DFT results

formula; symmetry; theory; result
Ti2Rh3Ir3; Pm; DFT-r2SCAN; "imaginary dielectric function ε_2 (interband only) at 0.5 eV 71; imaginary dielectric function ε_2 (interband only) at 0.75 eV 48; imaginary dielectric function ε_2 (interband only) at 1 eV 34; imaginary dielectric function ε_2 (interband only) at 1.25 eV 31; imaginary dielectric function ε_2 (interband only) at 1.5 eV 35; imaginary dielectric function ε_2 (interband only) at 2 eV 39"
CaSc2MgZn4; R-3m; DFT-r2SCAN; density of states at the Fermi energy 0.51 per eV per atom
Ti2FePtSb2; I-42d; DFT-r2SCAN; "ab-plane effective electron mass 0.78 m_e; electron effective mass along the c axis 0.83 m_e"
C5H11GdO8; P21/m; r2SCAN+rVV10; "band gap pressure coefficient 67.2 meV/GPa; calculated band-gap deformation potential dE_g/d ln V -1.39 eV; calculated a_V (lowest direct gap) -1.28 eV; logarithmic volume derivative of the magnetic moment 0.00; bulk modulus under hydrostatic loading 20.7 GPa"
AgCuPuS3; P-1; DFT-r2SCAN; cell volume per atom 24.3 Å3/atom
HgPd2PtO6; Cmmm; DFT-r2SCAN; "lightness (L*) 74; CIELAB a* -3; CIELAB b* 7; CIE 1976 a,b chroma 7"
NiFe2Se4; Cm; DFT-r2SCAN; "n(Ni 3d) per atom summed over filled states 8.6; occupied Ni 3d band centre relative to E_F -2.72 eV; n(Fe 3d) per atom summed over filled states 6.3; occupied Fe 3d band centre relative to E_F -4.09 eV; n(Se 4p) per atom summed over filled states 4.7; occupied Se 4p band centre relative to E_F -3.63 eV"
Sn3MoF9; Cc; r2SCAN+U; formation enthalpy -2.50 eV/atom
Ca3Au2In4; C2/m; DFT-r2SCAN; "shear modulus of elasticity 26.3 GPa; Young's modulus 67.5 GPa; Poisson ratio 0.28; crystal density 7.11 g cm⁻³; bulk modulus under hydrostatic loading 47.5 GPa; universal anisotropy index (5G_V/G_R + K_V/K_R − 6) 0.63"
Hf3RhPd2Al3; P-62m; DFT-r2SCAN; N(E_F) with SOC 0.57 per eV per atom
Y3Ir9Sn3Si2; P-62m; DFT-r2SCAN; "lightness (L*) 78; CIELAB a* 1; CIELAB b* 6; CIE 1976 a,b chroma 6"
PaBr4F; I4/m; DFT-HSE06; "calculated smallest valence-to-conduction band separation at the same k-point 3.26 eV; calculated E_g (with SOC) 2.97 eV; calculated minimum vertical band gap in the presence of SOC 3.09 eV"
C7H3NO6U; P2_12_12_1; r2SCAN+rVV10 shifted to the HSE06 gap; "refractive index n (λ → ∞) 1.75; high-frequency dielectric constant 3.06; index of refraction at 589 nm 1.78; long-wavelength birefringence 0.164; Δn(589 nm) 0.187; Abbe's number 30"
Cs2Ag2ZrTe4; C222; r2SCAN+rVV10; "calculated smallest valence-to-conduction band separation at the same k-point 1.89 eV; calculated E_g (with SOC) 1.57 eV"
Zr3Cu3Al2; P-62m; DFT-r2SCAN; "reflectivity for light of wavelength 450 nm 50 %; reflectivity for light of wavelength 550 nm 55 %; reflectivity for light of wavelength 633 nm 50 %; reflectivity for light of wavelength 650 nm 49 %"
Mg6Pd2Ag; P-3m1; DFT-r2SCAN; formation enthalpy -0.37 eV/atom